Simulation summary

HSE06 on r²SCAN geometries gives an O atom (bonded to 2 Ga and 1 Zn; 3.10 Å from the defect) at an O vacancy (charge 0; the missing O was bonded to 3 Ga; nearest metals Ga at 1.5 Å, Ga at 1.6 Å, Ga at 2.8 Å, Ga at 3.1 Å and Ga at 3.7 Å) in a-GaZnO (Ga:Zn = 5:1) (remark: such values missed their lab check; a learned potential made the glass) a quadrupole coupling C_Q of ¹⁷O of 4.62 MHz.

LAK on r²SCAN geometries predicts that an O atom (bonded to 2 In, 1 Ga and 1 Zn; 2.93 Å from the defect) at an O vacancy (charge +2; the missing O was bonded to 1 In, 1 Ga and 1 Zn; nearest metals Ga at 2.4 Å, In at 2.5 Å, Zn at 2.6 Å, Ga at 2.8 Å and Zn at 3.3 Å) in amorphous InGaZnO4 with a low mass density of 5.24 g cm⁻³ (remark: such values missed their lab check; a learned potential made the glass) has a quadrupole coupling C_Q of ¹⁷O of 2.78 MHz.

r²SCAN with semicore states predicts that an O atom (bonded to 3 Ga at 1.81 to 1.93 Å) in amorphous In-Ga oxide (In:Ga = 1:5) (defect-free, quenched sample 8) (remark: such values missed their lab check; a learned potential made the glass) has a quadrupole coupling C_Q of ¹⁷O of 5.64 MHz.

LAK on r²SCAN geometries predicts that an O atom (bonded to 3 In and 1 Zn; 2.58 Å from the defect) at an O vacancy (charge +2; the missing O was bonded to 2 In, 1 Ga and 1 Zn; nearest metals In at 2.3 Å, In at 2.6 Å, Zn at 2.7 Å, Ga at 2.7 Å and In at 3.4 Å) in amorphous mixed oxide of indium, gallium and zinc in the atomic proportions 2:3:1 (remark: such values missed their lab check; a learned potential made the glass) has a quadrupole coupling C_Q of ¹⁷O of -1.64 MHz.

HSE06 on r²SCAN geometries gives an O atom (neighbours Ga at 1.81 Å (which has 4 O), In at 2.15 Å (6 O), In at 2.17 Å (4 O); 2.85 Å from the defect) at an O vacancy holding one H (charge -1; as H on metal; the missing O was bonded to 2 In, 1 Ga and 1 Zn; nearest metals Ga at 2.1 Å, In at 2.1 Å, Zn at 2.5 Å, In at 2.5 Å and In at 3.6 Å) in amorphous mixed oxide of indium, gallium and zinc in the atomic proportions 3:2:1 (remark: such values missed their lab check; a learned potential made the glass; metals trap two of the electrons, and in HSE06 such forms are almost never as stable as charge +1; includes a lasting rearrangement of the glass) a quadrupole coupling C_Q of ¹⁷O of 5.18 MHz and a field-gradient asymmetry η of 0.32.

r²SCAN gives an O atom (bonded to 1 Ga and 2 Zn; 2.61 Å from the defect) at an O vacancy holding one H (charge -1; as H on metal; the missing O was bonded to 1 Ga and 3 Zn; nearest metals Ga at 1.7 Å, Zn at 1.8 Å, Zn at 2.3 Å, Zn at 2.6 Å and Zn at 3.1 Å) in a-GaZnO (Ga:Zn = 1:5) (remark: such values missed their lab check; a learned potential made the glass; it may ionize in a larger cell; metals trap two of the electrons, and in HSE06 such forms are almost never as stable as charge +1; the sign means little, as η is near 1) a quadrupole coupling C_Q of ¹⁷O of 4.62 MHz and a field-gradient asymmetry η of 0.90.

r²SCAN with semicore states gives an O atom (bonded to 3 Zn at 1.85 to 1.89 Å) in a-GaZnO (Ga:Zn = 1:2) (quenched structure 7, no defects) (remark: such values missed their lab check; a learned potential made the glass) a quadrupole coupling C_Q of ¹⁷O of 3.89 MHz.

r²SCAN with semicore states gives an O atom (bonded to 3 In and 1 Zn at 2.10 to 2.20 Å) in amorphous In-Zn oxide (In:Zn = 5:1) (defect-free, quenched sample 6) (remark: such values missed their lab check; a learned potential made the glass; the sign means little, as η is near 1) a quadrupole coupling C_Q of ¹⁷O of -1.20 MHz.

LAK on r²SCAN geometries gives an O atom (bonded to 2 In and 2 Ga at 1.91 to 2.17 Å) in amorphous In-Ga oxide (In:Ga = 1:2) (defect-free, quenched sample 4) (remark: such values missed their lab check; a learned potential made the glass) a quadrupole coupling C_Q of ¹⁷O of -1.59 MHz.

LAK on r²SCAN geometries predicts that an O atom (bonded to 2 Ga and 1 Zn; 3.21 Å from the defect) at interstitial H (charge -1; as H on metal; nearest metals Zn at 1.6 Å, Zn at 1.8 Å, Ga at 2.9 Å, Zn at 3.2 Å and Zn at 3.3 Å) in a-GaZnO (Ga:Zn = 1:1) (remark: such values missed their lab check; a learned potential made the glass; usually not the lowest form at this charge) has a quadrupole coupling C_Q of ¹⁷O of 5.06 MHz.

LAK on r²SCAN geometries gives an O atom (bonded to 3 Ga; 1.64 Å from the defect) at an O vacancy (charge +2; the missing O was bonded to 3 Ga; nearest metals Ga at 1.6 Å, Ga at 2.1 Å, Ga at 2.2 Å, Ga at 3.1 Å and Ga at 3.3 Å) in amorphous Ga2O3 (remark: such values missed their lab check; a learned potential made the glass; includes a lasting rearrangement of the glass) a quadrupole coupling C_Q of ¹⁷O of 4.07 MHz.

r²SCAN predicts that an O atom (neighbours Zn at 1.91 Å (which has 4 O), In at 2.11 Å (5 O), In at 2.14 Å (5 O); 2.6 Å from the defect) at an O vacancy holding two H (charge 0; as two H on metals; the missing O was bonded to 4 Zn; nearest metals Zn at 1.7 Å, Zn at 2.0 Å, Zn at 2.1 Å, Zn at 2.6 Å and In at 3.1 Å) in a-InZnO (In:Zn = 1:5) (remark: such values missed their lab check; a learned potential made the glass) has a quadrupole coupling C_Q of ¹⁷O of 3.57 MHz and a field-gradient asymmetry η of 0.49.

r²SCAN predicts that an O atom (bonded to 2 In and 2 Ga; 3.99 Å from the defect) at interstitial H (charge -1; as a hydroxyl; nearest metals In at 2.6 Å, In at 2.6 Å, In at 2.6 Å, Ga at 2.8 Å and In at 2.9 Å) in a-InGaO (In:Ga = 2:1) (remark: such values missed their lab check; a learned potential made the glass; it may ionize in a larger cell; metals trap two of the electrons, and in HSE06 such forms are almost never as stable as charge +1) has a quadrupole coupling C_Q of ¹⁷O of 2.39 MHz and a field-gradient asymmetry η of 0.66.

HSE06 on r²SCAN geometries predicts that an O atom (bonded to 2 In and 2 Zn; to 2 In and 1 Zn without the defect; 3.34 Å from the defect) at an O vacancy holding two H (charge +2; as one H on metal and a hydroxyl; the missing O was bonded to 4 In; nearest metals In at 2.2 Å, In at 2.2 Å, In at 2.5 Å, Zn at 3.0 Å and In at 3.1 Å) in amorphous mixed oxide of indium, gallium and zinc in the atomic proportions 2:1:3 (remark: such values missed their lab check; a learned potential made the glass; includes a lasting rearrangement of the glass) has a quadrupole coupling C_Q of ¹⁷O of -3.58 MHz.

HSE06 on r²SCAN geometries predicts that an O atom (bonded to 3 In and 1 Zn; 2.67 Å from the defect) at interstitial H (charge -1; as H on metal; nearest metals In at 1.8 Å, Zn at 2.2 Å, Zn at 2.5 Å, In at 2.7 Å and In at 3.0 Å) in a-InZnO (In:Zn = 2:1) (remark: such values missed their lab check; a learned potential made the glass; usually not the lowest form at this charge; includes a lasting rearrangement of the glass) has a quadrupole coupling C_Q of ¹⁷O of 2.72 MHz.

LAK on r²SCAN geometries predicts that an O atom (bonded to 3 In at 2.02 to 2.12 Å) in amorphous In2O3 (defect-free, quenched sample 7) (remark: such values missed their lab check; a learned potential made the glass) has a quadrupole coupling C_Q of ¹⁷O of 4.85 MHz.

LAK on r²SCAN geometries predicts that an O atom (bonded to 3 In and 1 Zn; 3.44 Å from the defect) at interstitial H (charge +1; as a hydroxyl; nearest metals In at 2.5 Å, Ga at 2.6 Å, In at 2.7 Å, In at 2.7 Å and In at 2.7 Å) in amorphous In-Ga-Zn oxide (In:Ga:Zn = 3:1:1) (remark: such values missed their lab check; a learned potential made the glass) has a quadrupole coupling C_Q of ¹⁷O of 1.78 MHz.

r²SCAN gives an O atom (bonded to 2 Ga and 1 Zn; 3.03 Å from the defect) at interstitial H (charge -1; as H on metal; nearest metals Ga at 1.6 Å, Zn at 1.8 Å, Zn at 3.0 Å, Ga at 3.4 Å and Ga at 3.4 Å) in a-GaZnO (Ga:Zn = 2:1) (remark: such values missed their lab check; a learned potential made the glass; usually not the lowest form at this charge) a quadrupole coupling C_Q of ¹⁷O of 3.31 MHz and a field-gradient asymmetry η of 0.26.

r²SCAN predicts that an O atom (bonded to 4 Zn; 2.83 Å from the defect) at an O vacancy holding two H (charge 0; as two H on metals; the missing O was bonded to 3 In and 1 Zn; nearest metals In at 1.7 Å, Zn at 2.3 Å, In at 2.4 Å, In at 2.7 Å and In at 3.6 Å) in a-InZnO (In:Zn = 1:3) (remark: such values missed their lab check; a learned potential made the glass) has a quadrupole coupling C_Q of ¹⁷O of 2.77 MHz and a field-gradient asymmetry η of 0.47.

HSE06 on r²SCAN geometries gives an O atom (bonded to 1 In, 1 Ga and 1 Zn; 3.04 Å from the defect) at an O vacancy with one H 2.1 Å away (charge -1; as H on metal; the missing O was bonded to 2 In and 2 Zn; the metals nearest to the vacant site are In at 1.4 Å, Zn at 2.2 Å, Zn at 2.6 Å, Zn at 2.7 Å and In at 2.7 Å) in amorphous In-Ga-Zn oxide (In:Ga:Zn = 5:1:6) (remark: such values missed their lab check; a learned potential made the glass; the structure isn't a minimum in HSE06; it may ionize in a larger cell; metals trap two of the electrons, and in HSE06 such forms are almost never as stable as charge +1) a quadrupole coupling C_Q of ¹⁷O of 5.11 MHz.

r²SCAN with semicore states gives an O atom (bonded to 1 In, 1 Ga and 1 Zn at 1.80 to 2.09 Å) in amorphous mixed oxide of indium, gallium and zinc in the atomic proportions 1:4:1 (quenched structure 5, no defects) (remark: such values missed their lab check; a learned potential made the glass) a quadrupole coupling C_Q of ¹⁷O of 5.26 MHz.

r²SCAN with semicore states predicts that an O atom (bonded to 3 In at 2.02 to 2.18 Å) in amorphous mixed oxide of indium, gallium and zinc in the atomic proportions 10:1:1 (quenched structure 5, no defects) (remark: such values missed their lab check; a learned potential made the glass) has a quadrupole coupling C_Q of ¹⁷O of 2.32 MHz.

LAK on r²SCAN geometries predicts that an O atom (bonded to 1 In, 1 Ga and 2 Zn at 1.90 to 2.42 Å) in amorphous mixed oxide of indium, gallium and zinc in the atomic proportions 2:1:2 (quenched structure 7, no defects) (remark: such values missed their lab check; a learned potential made the glass) has a quadrupole coupling C_Q of ¹⁷O of -1.61 MHz.

LAK on r²SCAN geometries gives an O atom (bonded to 3 In and 1 Ga at 2.08 to 2.26 Å) in a-InGaO (In:Ga = 1:1) (quenched structure 6, no defects) (remark: such values missed their lab check; a learned potential made the glass) a quadrupole coupling C_Q of ¹⁷O of -2.23 MHz.